Formula & Symmetry & Functional & Remark & Electron effective mass [electron masses] \\
\hline
MnCoAl$_4$O$_8$ & #216 & r²SCAN & not the ground state & 4.68 \\
C$_{56}$H$_{62}$Ge$_2$ & #2 & rVV10 & doubtful & 2.13 \\